Computed values

compound  case  theory  ground-state q_Bader(Cu) [e]  Bader charge on core-ionised Cu, counting the hole's positive charge [e]
pristine Cu(111)  surface Cu atom (bonded to 9 Cu, and to B of the adsorbate; level with the adsorbate-free surface's top heavy atom; one of 2 alike) beside intact adsorbed BCl2, at a coverage of 1.14/nm²  r²SCAN on r²SCAN+rVV10 geometries  -0.03  0.46